Simulation summary

We ran HSE06 on RuIn3K4O8 (R-3m, no. 166) and found that its computed band gap is 2.12 eV.